Relaxed structures from a DFT study of the etch step (*Ge)(*GeH)2Ge• + XeF2(g) → (*Ge)(*GeH)2GeF + XeF(g) (the dangling bond taking F from XeF2) on Ge(110), with one H on each top Ge atom

They can include metastable forms, forms that only their symmetry keeps from distorting, and reference structures, such as a clean host or a free molecule. Many lattices were held, and may come from another functional. Learned potentials proposed many of the starting structures, and made any amorphous part.

A slab (2 F, 60 Ge, 23 H and 1 Xe atoms, net moment 1 μB), relaxed in r2SCAN+rVV10 with the first 24 atoms held:
86
Lattice="11.9997 0 0 0 11.3135 0 0 0 27.5" pbc="T T F"
H 2 0.518 6
H 6 0.518 6
H 10 0.518 6
H 0 3.724 6
H 4 3.724 6
H 8 3.724 6
H 2 6.175 6
H 6 6.175 6
H 10 6.175 6
H 0 9.381 6
H 4 9.381 6
H 8 9.381 6
Ge 2 1.414 7.253
Ge 6 1.414 7.253
Ge 10 1.414 7.253
Ge 0 2.828 7.253
Ge 4 2.828 7.253
Ge 8 2.828 7.253
Ge 2 7.071 7.253
Ge 6 7.071 7.253
Ge 10 7.071 7.253
Ge 0 8.485 7.253
Ge 4 8.485 7.253
Ge 8 8.485 7.253
Ge 1.998 0 9.241
Ge 0 4.243 9.239
Ge 3.998 4.242 9.239
Ge 7.996 4.243 9.243
Ge 1.998 5.659 9.239
Ge 5.999 5.659 9.241
Ge 9.999 5.658 9.241
Ge 3.996 9.894 9.243
Ge 7.999 9.894 9.246
Ge 11.997 9.896 9.245
Ge 5.998 11.31 9.233
Ge 9.998 11.307 9.231
Ge 1.998 1.409 11.242
Ge 6.001 1.41 11.225
Ge 9.999 1.41 11.231
Ge 3.999 2.83 11.238
Ge 8.002 2.828 11.241
Ge 11.996 2.827 11.234
Ge 1.999 7.059 11.243
Ge 5.996 7.056 11.25
Ge 9.998 7.064 11.246
Ge 3.997 8.48 11.241
Ge 7.999 8.479 11.242
Ge 11.997 8.483 11.242
Ge 3.996 4.236 13.244
Ge 11.988 4.231 13.237
Ge 1.992 5.652 13.246
Ge 3.992 9.89 13.242
Ge 1.996 11.309 13.239
Ge 6.005 11.281 13.2
Ge 10.002 11.305 13.214
Ge 8.009 4.231 13.252
Ge 6.002 5.651 13.259
Ge 10 5.663 13.255
Ge 8.012 9.887 13.257
Ge 11.998 9.893 13.257
Ge 5.997 1.441 15.136
Ge 1.986 1.403 15.23
Ge 3.976 2.802 15.225
Ge 2.008 7.083 15.225
Ge 5.992 7.091 15.234
Ge 9.994 7.085 15.239
Ge 0.003 8.462 15.234
Ge 3.997 8.482 15.229
Ge 7.995 8.474 15.247
Ge 0.091 2.926 15.299
Ge 7.928 2.921 15.326
Ge 10.017 1.964 16.145
H 10.016 0.43 16.318
H 0.419 3.967 16.4
H 7.574 3.951 16.428
F 5.962 0.336 16.525
H 1.988 0.507 16.49
H 4.01 3.694 16.488
H 2.018 6.182 16.484
H 5.975 6.191 16.493
H 10.002 6.164 16.483
H 0.006 9.372 16.486
H 3.987 9.392 16.477
H 8.002 9.392 16.49
F 10.046 2.566 17.819
Xe 8.004 0.078 19.32

A slab (2 F, 60 Ge, 23 H and 1 Xe atoms, net moment 1 μB), relaxed in r2SCAN+rVV10 with the first 24 atoms held:
86
Lattice="11.9997 0 0 0 11.3135 0 0 0 27.5" pbc="T T F"
H 2 0.518 6
H 6 0.518 6
H 10 0.518 6
H 0 3.724 6
H 4 3.724 6
H 8 3.724 6
H 2 6.175 6
H 6 6.175 6
H 10 6.175 6
H 0 9.381 6
H 4 9.381 6
H 8 9.381 6
Ge 2 1.414 7.253
Ge 6 1.414 7.253
Ge 10 1.414 7.253
Ge 0 2.828 7.253
Ge 4 2.828 7.253
Ge 8 2.828 7.253
Ge 2 7.071 7.253
Ge 6 7.071 7.253
Ge 10 7.071 7.253
Ge 0 8.485 7.253
Ge 4 8.485 7.253
Ge 8 8.485 7.253
Ge 2.002 0.003 9.239
Ge 10 0.002 9.239
Ge 0 4.245 9.235
Ge 3.999 4.245 9.238
Ge 8 4.246 9.236
Ge 1.998 5.658 9.239
Ge 5.999 5.658 9.241
Ge 10.001 5.658 9.239
Ge 0.002 9.903 9.236
Ge 4 9.901 9.235
Ge 8.001 9.901 9.235
Ge 6.001 11.312 9.235
Ge 2 1.414 11.237
Ge 6 1.419 11.229
Ge 10.002 1.414 11.236
Ge 0.001 2.833 11.231
Ge 4 2.834 11.241
Ge 8.001 2.832 11.234
Ge 2 7.07 11.234
Ge 5.998 7.068 11.24
Ge 10.001 7.071 11.235
Ge 0.001 8.491 11.234
Ge 3.999 8.489 11.231
Ge 8 8.486 11.23
Ge 2 0.008 13.24
Ge 10.001 0.003 13.234
Ge 0.002 4.239 13.234
Ge 3.999 4.237 13.247
Ge 7.999 4.247 13.23
Ge 1.998 5.66 13.235
Ge 5.995 5.657 13.245
Ge 10.007 5.661 13.236
Ge 0.002 9.901 13.236
Ge 3.998 9.902 13.227
Ge 8.003 9.898 13.225
Ge 6.002 11.311 13.236
Ge 2.002 1.422 15.229
Ge 6.002 1.417 15.214
Ge 10.006 1.43 15.214
Ge 0.007 2.816 15.215
Ge 4.008 2.796 15.234
Ge 7.999 2.805 15.215
Ge 1.998 7.087 15.215
Ge 6.001 7.096 15.22
Ge 10.006 7.085 15.217
Ge 0.002 8.479 15.219
Ge 3.995 8.477 15.205
Ge 8.009 8.474 15.204
H 1.976 0.511 16.476
H 10.005 0.522 16.47
H 4.013 3.712 16.482
H 8.002 3.72 16.466
H 11.998 3.725 16.469
H 2.003 6.182 16.473
H 6 6.196 16.481
H 10.002 6.18 16.474
H 0.002 9.382 16.477
H 3.977 9.395 16.454
H 8.029 9.387 16.456
F 4.439 0.545 17.833
Xe 6.087 10.889 18.496
F 7.698 9.912 19.209

A slab (2 F, 60 Ge, 23 H and 1 Xe atoms, net moment 1 μB), relaxed in r2SCAN+rVV10 with the first 24 atoms held:
86
Lattice="11.9997 0 0 0 11.3135 0 0 0 27.5" pbc="T T F"
H 2 0.518 6
H 6 0.518 6
H 10 0.518 6
H 0 3.724 6
H 4 3.724 6
H 8 3.724 6
H 2 6.175 6
H 6 6.175 6
H 10 6.175 6
H 0 9.381 6
H 4 9.381 6
H 8 9.381 6
Ge 2 1.414 7.253
Ge 6 1.414 7.253
Ge 10 1.414 7.253
Ge 0 2.828 7.253
Ge 4 2.828 7.253
Ge 8 2.828 7.253
Ge 2 7.071 7.253
Ge 6 7.071 7.253
Ge 10 7.071 7.253
Ge 0 8.485 7.253
Ge 4 8.485 7.253
Ge 8 8.485 7.253
Ge 2.001 0.003 9.239
Ge 10.001 0.002 9.239
Ge 3.999 4.246 9.236
Ge 7.999 4.245 9.235
Ge 11.998 4.244 9.237
Ge 1.997 5.658 9.239
Ge 5.999 5.658 9.24
Ge 9.999 5.658 9.239
Ge 0.001 9.903 9.235
Ge 3.999 9.901 9.236
Ge 8.002 9.901 9.235
Ge 6 11.31 9.234
Ge 1.999 1.412 11.238
Ge 6.001 1.417 11.228
Ge 10.001 1.412 11.237
Ge 0 2.833 11.234
Ge 3.999 2.83 11.234
Ge 8.002 2.832 11.234
Ge 1.998 7.07 11.235
Ge 6.001 7.069 11.237
Ge 10.001 7.07 11.235
Ge 0 8.492 11.232
Ge 3.999 8.485 11.231
Ge 8.002 8.487 11.231
Ge 2 0.001 13.238
Ge 9.999 0.004 13.237
Ge -0.001 4.241 13.238
Ge 4 4.248 13.227
Ge 8.004 4.238 13.234
Ge 1.994 5.665 13.239
Ge 6.005 5.654 13.238
Ge 10.004 5.663 13.238
Ge 3.998 9.894 13.233
Ge 8.004 9.894 13.233
Ge 11.998 9.901 13.234
Ge 6 11.305 13.232
Ge 1.993 1.431 15.216
Ge 5.996 1.412 15.207
Ge 10.003 1.417 15.228
Ge 4.001 2.805 15.212
Ge 7.997 2.792 15.221
Ge 11.993 2.818 15.218
Ge 1.997 7.091 15.221
Ge 6.004 7.085 15.217
Ge 10.002 7.089 15.219
Ge -0.001 8.48 15.216
Ge 4.003 8.473 15.217
Ge 8.002 8.477 15.22
H 1.995 0.526 16.474
H 10.021 0.504 16.475
H 4.006 3.711 16.472
H 7.99 3.715 16.467
H 11.994 3.722 16.475
H 1.988 6.182 16.475
H 6.003 6.174 16.471
H 10.013 6.182 16.474
H -0.001 9.387 16.472
H 4.016 9.392 16.467
H 7.994 9.392 16.47
F 7.677 1.136 18.1
Xe 6.086 2.084 18.896
F 4.513 3.031 19.703

A slab (2 F, 60 Ge, 23 H and 1 Xe atoms, net moment 1 μB), relaxed in r2SCAN+rVV10 with the first 24 atoms held:
86
Lattice="11.9997 0 0 0 11.3135 0 0 0 27.5" pbc="T T F"
H 2 0.518 6
H 6 0.518 6
H 10 0.518 6
H 0 3.724 6
H 4 3.724 6
H 8 3.724 6
H 2 6.175 6
H 6 6.175 6
H 10 6.175 6
H 0 9.381 6
H 4 9.381 6
H 8 9.381 6
Ge 2 1.414 7.253
Ge 6 1.414 7.253
Ge 10 1.414 7.253
Ge 0 2.828 7.253
Ge 4 2.828 7.253
Ge 8 2.828 7.253
Ge 2 7.071 7.253
Ge 6 7.071 7.253
Ge 10 7.071 7.253
Ge 0 8.485 7.253
Ge 4 8.485 7.253
Ge 8 8.485 7.253
Ge 2 0.003 9.239
Ge 10 0.003 9.239
Ge 3.998 4.247 9.234
Ge 7.998 4.245 9.235
Ge 11.997 4.243 9.237
Ge 1.995 5.659 9.24
Ge 5.998 5.658 9.242
Ge 9.999 5.658 9.239
Ge 0 9.902 9.237
Ge 3.999 9.901 9.235
Ge 8.002 9.901 9.235
Ge 6 11.311 9.235
Ge 1.997 1.413 11.239
Ge 5.999 1.421 11.227
Ge 10.001 1.413 11.239
Ge -0.001 2.835 11.237
Ge 3.996 2.833 11.231
Ge 8.001 2.833 11.235
Ge 1.997 7.071 11.236
Ge 5.999 7.073 11.237
Ge 9.999 7.07 11.236
Ge 3.996 8.488 11.231
Ge 8.001 8.489 11.231
Ge 11.998 8.492 11.238
Ge 2.001 0 13.238
Ge 9.997 0.001 13.239
Ge -0.001 4.245 13.24
Ge 4.001 4.256 13.219
Ge 7.996 4.255 13.225
Ge 1.993 5.669 13.245
Ge 5.999 5.672 13.246
Ge 10.004 5.667 13.243
Ge -0.001 9.898 13.242
Ge 3.998 9.891 13.234
Ge 8.001 9.892 13.235
Ge 5.998 11.305 13.23
Ge 1.999 1.432 15.215
Ge 5.996 1.409 15.206
Ge 9.994 1.432 15.216
Ge 4.007 2.811 15.199
Ge 7.984 2.81 15.208
Ge 11.996 2.818 15.219
Ge 2.002 7.09 15.228
Ge 5.998 7.084 15.236
Ge 9.997 7.089 15.226
Ge -0.001 8.474 15.224
Ge 4.003 8.477 15.223
Ge 7.995 8.475 15.222
H 2.002 0.533 16.476
H 9.989 0.533 16.479
H 4.014 3.728 16.451
H 7.975 3.722 16.464
H 11.998 3.72 16.478
H 2.001 6.18 16.482
H 5.997 6.172 16.486
H 9.998 6.178 16.479
H 4.008 9.4 16.468
H 7.992 9.398 16.467
H 11.998 9.385 16.478
F 5.878 4.407 18.538
Xe 5.848 2.43 18.887
F 5.814 0.457 19.221

A slab (2 F, 60 Ge, 23 H and 1 Xe atoms, net moment 1 μB), relaxed in r2SCAN+rVV10 with the first 24 atoms held:
86
Lattice="11.9997 0 0 0 11.3135 0 0 0 27.5" pbc="T T F"
H 2 0.518 6
H 6 0.518 6
H 10 0.518 6
H 0 3.724 6
H 4 3.724 6
H 8 3.724 6
H 2 6.175 6
H 6 6.175 6
H 10 6.175 6
H 0 9.381 6
H 4 9.381 6
H 8 9.381 6
Ge 2 1.414 7.253
Ge 6 1.414 7.253
Ge 10 1.414 7.253
Ge 0 2.828 7.253
Ge 4 2.828 7.253
Ge 8 2.828 7.253
Ge 2 7.071 7.253
Ge 6 7.071 7.253
Ge 10 7.071 7.253
Ge 0 8.485 7.253
Ge 4 8.485 7.253
Ge 8 8.485 7.253
Ge 2.003 0.002 9.238
Ge 10 0.003 9.239
Ge 3.998 4.245 9.238
Ge 7.997 4.244 9.238
Ge 11.997 4.245 9.235
Ge 1.997 5.658 9.239
Ge 5.998 5.658 9.242
Ge 9.998 5.658 9.239
Ge 0.001 9.903 9.236
Ge 4.001 9.901 9.234
Ge 8.002 9.901 9.235
Ge 6.001 11.312 9.235
Ge 2.001 1.414 11.236
Ge 6 1.416 11.231
Ge 10 1.415 11.237
Ge 0 2.831 11.231
Ge 4.001 2.834 11.24
Ge 7.999 2.834 11.241
Ge 1.999 7.072 11.233
Ge 6.001 7.067 11.242
Ge 10.002 7.071 11.234
Ge 0.001 8.493 11.234
Ge 4.001 8.486 11.229
Ge 8 8.486 11.23
Ge 2.002 0.002 13.234
Ge 10 0.002 13.234
Ge 0.002 4.239 13.231
Ge 4.004 4.251 13.237
Ge 7.998 4.251 13.238
Ge 1.996 5.661 13.233
Ge 10.007 5.659 13.233
Ge 0.001 9.899 13.238
Ge 3.997 9.894 13.228
Ge 8.005 9.894 13.229
Ge 6.001 11.306 13.238
Ge 6.001 5.675 13.261
Ge 2.003 1.43 15.214
Ge 6.001 1.441 15.199
Ge 10.001 1.43 15.214
Ge 0.002 2.817 15.213
Ge 4.003 2.817 15.226
Ge 8 2.815 15.227
Ge 1.998 7.081 15.215
Ge 10.008 7.08 15.215
Ge 0.003 8.472 15.217
Ge 3.991 8.474 15.211
Ge 8.014 8.473 15.212
Ge 6.002 7.105 15.252
H 3.939 9.402 16.449
H 2 0.525 16.471
H 10.004 0.525 16.472
H 0.002 3.722 16.47
H 4.002 3.723 16.479
H 7.999 3.721 16.481
H 2 6.174 16.47
H 6.001 6.191 16.498
H 10.006 6.173 16.47
H 0.003 9.377 16.475
H 8.066 9.4 16.45
F 5.991 1.509 18.286
F 6.004 8.767 18.308
Xe 5.996 10.797 18.274
